gaseous SnMe3(OSiH3)⁻, doublet, anion of: trimethyl(siloxo)tin by ωB97X-D3(BJ) (remark: the ion is at best metastable) → zero point energy (ZPE) 3.648 eV
breakdown of COOH already adsorbed on molybdenum (111) into CO* and OH* by rev-vdW-DF2 (remark: not checked against measurements) → reaction energy at infinite separation of the adsorbed species -1.03 eV
perovskite (CaTiO3)_8 containing 1 Ti-site Al and 1 O-site F, stress-free P1 cell, most stable ordering found, pseudocubic frame with a ≤ b ≤ c by PBEsol on r2SCAN+rVV10 geometries (remark: not checked against measurements) → average a-axis dynamical effective charge of aluminum 4.05 e, ⟨Z*bb⟩ of Al 4.07 e, mean Al Born charge Z* parallel to the c axis 3.31 e, average a-axis dynamical effective charge of oxygen -2.98 e, ⟨Z*bb⟩ of O -2.99 e, mean O Born charge Z* parallel to the c axis -2.89 e
amorphous Al2O3 with 7.2×10¹⁴ OH/cm², reaction CH3S* + H2 → MeSH + H* at a full inhibitor layer of methanethiol (bound by MeSH + OH* → CH3S* + H2O; 4.5 per nm²), 1.11 nm² surface unit cell by HSE06-D3(BJ)//r2SCAN+rVV10 (remark: r2SCAN+rVV10 missed its lab check on layers' densities and losses; one patch of a glass that a learned potential made; the slab has a lower form) → surface reaction barrier starting from the adsorbed state 1.60 eV, TS energy relative to separated reactants 1.48 eV, E(adsorbed products) − E(separated reactants) 0.56 eV, net reaction energy with reactants and products at infinite separation 1.29 eV, byproduct desorption energy, E_des 0.72 eV
gaseous Zr(NH2)(NMe2)⁺, doublet, cation of: amido(dimethylamido)zirconium by ωB97X-D3(BJ) → distance from the Zr centre to the nearest ligand N atom 1.934 Å, maximum centre-to-ligand Zr–N distance 1.973 Å, θ_N-Zr-N 109 deg
model native oxide of W: a-WO3, 4.1 OH nm⁻², reaction MoCl5 → MoCl4* + Cl*, 1.46 nm² surface unit cell, gas-phase pressure of 10 Pa by transition-state theory on r2SCAN+rVV10 (remark: this method missed its lab check on sticking probabilities; one patch of a glass that a learned potential made; the saddle may be that of another motion; with estimated vibrations) → log10 A (s⁻¹), reaction from the adsorbed state, 250 °C 13.8, log10 of the rate constant from the adsorbed state in s⁻¹ at 250 °C 6.9
surface-bound Rh(CH3CH(CH2)CH3) on the aluminum/rhodium-terminated (110) facet of RhAl by r2SCAN+rVV10//rev-vdW-DF2 (remark: the same calculation in rev-vdW-DF2 missed its lab check) → formation energy relative to Rh(s), CH4(g) and H2(g) 3.09 eV
nitrogen-on-oxygen substitutional defect in amorphous indium-gallium-zinc oxide (In:Ga:Zn molar ratio of 1:4:1) by HISS (remark: a learned potential made the glass; not checked against measurements, and a related check on crystals missed) → intersite standard deviation of the energy change on filling the oxygen vacancy (per ½N2 consumed, vacant site charge 0, filled site charge -1, εF at the CBM) 0.61 eV, intersite standard deviation of the energy change on filling the oxygen vacancy (per ½N2 consumed, vacant site charge +2, filled site charge -1, εF at the CBM) 0.88 eV
layered hexagonal (held flat) AlN with Sc on 41.7% of the cation sites, with the dopants filling whole columns along c, stress-free, Al28Sc20N48 cell by r2SCAN+rVV10 → a-axis lattice constant 3.450 Å, c-axis lattice constant 4.352 Å
β-Si3N4 [P63/m], N on Si's site, net spin 0 μB at charge -1 and 1 μB at charge -2 by r2SCAN meta-GGA (remark: such energies were too low in their lab check) → vertical transition energy for radiative electron capture, initial charge state -1 1.66 eV, vertical photoionization energy for electron emission from charge state -2 3.55 eV, photon energy of vertical emission on hole capture at charge -2, if radiative 1.44 eV, E_opt (vertical), hole photoionization to the valence band from charge -1 3.33 eV
an isolated pair of neutral Cd and Pt atoms, lowest electronic state found, head-on collision, by centre-of-mass energy by scalar-relativistic PBE0 (remark: not checked against measurements) → minimum approach distance at an energy of 300 eV 0.995 Å, minimum approach distance at an energy of 1000 eV 0.748 Å, minimum approach distance at an energy of 3000 eV 0.551 Å
wurtzite GaN [P6_3mc, no. 186], Mn substitutional on Ga, ground-state structure at each charge state q by DD-r2SCAN (remark: not checked against measurements) → ε(+/0) − Ev 1.07 eV, pressure dependence of the (+1/0) level above EV, d(ET − EV)/dP 10 meV/GPa, pressure coefficient of EC − ε(+1/0) 28 meV/GPa
SiO2 on Si(001) under 1.5% biaxial tension, O atom (bonded to 2 Si at 1.63 to 1.65 Å with an angle of 132°; 3.1 Å from the defect's centre; 1.4 Å into the amorphous SiO2 from the interface) at a Si dangling bond (backed by three Si, a centre of the Pb family) (charge 0; spin moment 1 μB; 0.9 Å into the Si from the interface) in a stack by PBEsol ΔSCF on HSE06 geometries (remark: atoms' shifts narrowly missed their lab check; one small model of the interface; the mean of any spin-split line) → O 1s core-level shift (CLS) referenced to the same atom in the defect-free cell -0.05 eV
a-In–Ga–Zn–O with cation ratio In:Ga:Zn = 4:1:1, Ga atom (neighbours O at 1.83, 1.83, 1.84 and 1.92 Å; nearest metal In at 2.93 Å), pristine, quenched model 4 by LAK ΔSCF on r2SCAN geometries (remark: not checked against measurements; a learned potential made the glass) → ΔBE(Ga 2p) relative to the Ga mean in the defect-free film 0.16 eV
amorphous SiO2 with 4.1×10¹⁴ OH/cm², methoxo(methyl)bis(methylcyclopentadienyl)hafnium adsorbed on a full inhibitor layer of bis(dimethylamino)dimethylsilane (bound by SiMe2(NMe2)2 + H* → SiC4H12N* + C2H7N; 2.1 per nm²), 1.45 nm² surface unit cell by transition-state theory on HSE06-D3(BJ)//r2SCAN+rVV10 (remark: not checked against measurements; one patch of a glass that a learned potential made; the slab has a lower form; with estimated vibrations) → Arrhenius desorption activation energy of the intact molecule at 250 °C 0.90 eV, log10[k_des,mol (s⁻¹)] at 150 °C 8.0, log10[k_des,mol (s⁻¹)] at 250 °C 10.1, log10[k_des,mol (s⁻¹)] at 350 °C 11.5
the gas-phase reaction PtI3 → PtI2 + I by PBE0-D3(BJ) (remark: not checked against measurements; spin-orbit coupling is treated only roughly) → bond-breaking enthalpy at 298 K 134.3 kJ mol⁻¹, entropy of reaction at 298 K and 1 bar 96 J/(mol K)
MnP-type NiSi [Pnma], As on Si's site next to a vacancy of Si, in the lowest form on its migration path by RPBE (remark: not checked against measurements) → V_rel -0.6 Å3
dissociation of adsorbed SiH3CH3 into SiH2CH3* and H* on Si-terminated t-MoSi2(112) (tetragonal) by harmonic transition-state theory on rev-vdW-DF2 (remark: this method missed its lab check on barriers) → log10 k_fwd (s⁻¹) at 200 °C 8.4, log10 k_fwd (s⁻¹) at 300 °C 8.9, log10 k_fwd (s⁻¹) at 400 °C 9.3, log10 of the reverse rate coefficient in s⁻¹ per surface site at 300 °C, for unit coverages of the reacting species 0.6, log10 of the reaction probability per incident gas molecule at 300 °C -3.2
CuAu-ordered AlGaAs2 [P-4m2, no. 115], Ta at an interstitial site, alloy with an ordered atomic arrangement by HSE06 hybrid DFT (remark: a lower state may be missing; this method missed its lab check on levels) → full width at half maximum of the emission band at 300 K for electron capture at charge +2 0.23 eV
SrRuO3/t-BaTiO3 (P4mm)/SrRuO3 (001) junction with SrO-terminated electrodes at zero bias (short circuit), film: 17 cation layers, termination: TiO2, biaxial strain: -0.6%, electrodes: SrRuO3 (cubic perovskite) strained to the film, model: abrupt single-domain by r2SCAN+rVV10 (remark: not checked against measurements; sensitive to spin) → out-of-plane electric field Ez inside the film (negative if antiparallel to P) -2.8 MV/cm
the gas-phase reaction WCl5(NCO) → WCl5 + NCO by a collision-limit estimate on CCSD(T)//PBE0-D3(BJ) (remark: not checked against measurements; spin-orbit coupling is treated only roughly) → log10 of the upper-bound first-order rate constant (s⁻¹) in the high-pressure limit at 200 °C -7.5, log10 of the upper-bound first-order rate constant (s⁻¹) in the high-pressure limit at 300 °C -2.9, log10 of the upper-bound first-order rate constant (s⁻¹) in the high-pressure limit at 400 °C 0.4
a-In–Ga–Zn–O with cation ratio In:Ga:Zn = 5:1:6, O atom (neighbours Zn at 1.93 Å (which has 4 O), Zn at 1.96 Å (4 O), In at 2.09 Å (6 O)), defect-free, melt-quenched sample 3, broadened by 1 eV, energy scale aligned to the experimental peak of ZnO by r2SCAN with a full core hole (remark: not checked against measurements; a learned potential made the glass) → oxygen K-edge photoabsorption cross section at peak 1 of 3 1.02 Mb, O K-edge absorption cross section at the 2nd of 3 peaks 0.75 Mb, peak absorption cross section σ_peak at the oxygen K edge (3rd peak out of 3) 0.60 Mb
c-BP, In substitutional on B, defect conc. 1E20/cm³, charge 0 by PBEsol (partly with r2SCAN force constants) + T-matrix and Boltzmann transport (remark: the same calculation in r2SCAN missed its lab check; from a small supercell, whose images affect the defect strongly) → thermal conductivity (lattice part, 200 K) 196 W m-1 K-1, thermal conductivity (lattice part, 400 K) 111 W m-1 K-1, thermal conductivity (lattice part, 600 K) 83.6 W m-1 K-1
amorphous InGaZnO4 of low density (4.75 g/cm³), H atom (neighbours In at 2.30 Å (which has 5 O); nearest O at 2.24 and 2.29 Å) with the most spin in its sphere at interstitial H (charge 0; as H on metal; nearest metals In at 2.3 Å, In at 2.5 Å, In at 2.6 Å, Ga at 2.7 Å and In at 2.8 Å) by HSE06 on r2SCAN geometries (remark: a learned potential made the glass; the structure isn't a minimum in HSE06; this form is never the stable one in HSE06) → s-channel spin population in the atom's projector augmented-wave sphere 0.311 electrons